| Formula | Symmetry | System | Theory | Result |
|---|---|---|---|---|
| YAuSi | P-6m2 | (11-20) surface, 4.3 Å film | LDA | density of states within about 0.2 eV of the Fermi level 0.946 states/eV per atom |
| Ir₂CoZn | - | (110) slab, with a thickness of about 8 Å | PBEsol | lattice constant a 3.808 Å; lattice constant b 7.121 Å; mean distance to the nearest neighbour 2.511 Å; height between the outermost atoms 5.990 Å |